Calculated properties

According to r²SCAN+rVV10, FrN4 (space group P6/mmm) has a μ_0M_s of 0.11 T and a spin polarization at EF of 86 %.

At the r²SCAN+SOC level, InSbS4 (space group Imma) shows a valence-band spin-splitting energy of 0.00 meV, a linear spin-splitting coefficient for holes of 0.00 eV Å, a spin splitting of the conduction band of 0.00 meV and a conduction-band spin-splitting constant α of 0.00 eV Å.

According to r²SCAN, Sr3Ag7Zn2 (space group R-3m) has a C_abs/V of a small sphere in water (400–700 nm) of 37 μm²/μm³ and a C_abs/V of a small sphere in water (700–1350 nm) of 2.9 μm²/μm³.

According to r²SCAN, BaAgScS3 (space group Pnma) has a Pugh's ductility index (B/G) of 1.92, a longitudinal acoustic velocity of 4.57 km/s, a vt of 2.53 km/s, a mean sound speed of 2.82 km/s, a Debye temperature TD of 294 K and a minimum phonon thermal conductivity of 0.66 W m⁻¹ K⁻¹.

According to r²SCAN, La2Pd2Ga3 (space group C2/m) has a lightness (L*) of 80, a CIELAB a* (+ red, − green) of 0.00, a CIELAB b* (+ yellow, − blue) of 4 and a chroma in the CIE L*a*b* colour space of 4.

At the r²SCAN+U level, HgCrPuO6 (space group C2/c) shows a number of electrons in occupied 5d states per Hg atom of 9.7, a DOS-weighted average of E − E_VBM over occupied Hg 5d states of -5.83 eV, a number of electrons in occupied 3d states per Cr atom of 4.0, a DOS-weighted average of E − E_VBM over occupied Cr 3d states of -2.69 eV, a number of electrons in occupied 6d states per Pu atom of 1.6 and a DOS-weighted average of E − E_VBM over occupied Pu 6d states of -4.72 eV.

At the r²SCAN level, Ta4Ir5Sb5 (space group I-4) shows a formation energy per atom of -0.6 eV atom⁻¹.

At the r²SCAN level, KNbO(P2O7) (space group P2_1/c) shows a conduction-band effective mass of 3.30 m₀.

At the r²SCAN level, ordered BaIn0.5Al3.5 (space group P-4m2) (remark: metallic, and in good metals electrons carry most of the heat) shows a Pugh's ductility index (B/G) of 1.47, a longitudinal acoustic velocity of 5.04 km/s, a vt of 3.01 km/s, a mean sound speed of 3.33 km/s, a Debye temperature TD of 342 K and a minimum phonon thermal conductivity of 0.73 W m⁻¹ K⁻¹.

At the r²SCAN level, CaZn2F6 (space group P-31m) shows a size of the Zn NMR quadrupolar coupling CQ of 3.20 MHz, a highest-frequency Zn NQR line of 0.961 MHz, a fluorine electric field gradient (Vzz) of -6.10 ×10²¹ V/m² and an EFG asymmetry (F) of 0.10.

At the r²SCAN+rVV10 level, Cs3OBr (space group P6_3/mmc) shows a formation energy per atom of -1.6 eV atom⁻¹.

According to r²SCAN, pyrochlore Y2Hf2O7 has a pressure coefficient of the band gap dE_g/dP of -15.1 meV/GPa, a theoretical band-gap deformation potential dE_g/d ln V of 2.76 eV, a theoretical direct band gap deformation potential ∂Eg,dir/∂ln V of 2.76 eV and a bulk modulus B of 182 GPa.

At the r²SCAN level, BaGaAsO (space group P6_3mc) shows an electron effective mass in the ab plane of 0.083 m₀ and an electron effective mass along [001] of 5.6 m₀.

At the r²SCAN+rVV10 level, SrY2Te4 (space group P2/m) shows a theoretical minimum vertical gap between the valence and conduction bands of 0.99 eV and a theoretical band gap with SOC of 0.73 eV.

At the r²SCAN level, Hf2IrSi2 (space group Immm) shows an absorptive part of the interband relative permittivity at 3 eV of 12 and an absorptive part of the interband relative permittivity at 5 eV of 10.

At the r²SCAN+rVV10 level, (H3O)2H2P2O6 (space group Pccn) shows an energy above the convex hull of 39 meV per atom, a cohesive energy of the solid of 4.12 eV atom⁻¹ and a volumetric mass density of 1.93 g/cm³.